First-principles data

When BaSr2Zn4 (Immm, orthorhombic) is calculated with PET-OMat-S (machine-learned potential) (remark: without LO-TO splitting), the top optical phonon is 138 cm-1.
We ran PET-OMAD-S+D3(BJ) (machine-learned potential) on TaP (I4_1md, tetragonal) (-2% [001] uniaxial strain) and found that its energy relative to the unstrained cell is 4.078 meV/atom and its uniaxial stress, positive in tension is -4.408 GPa.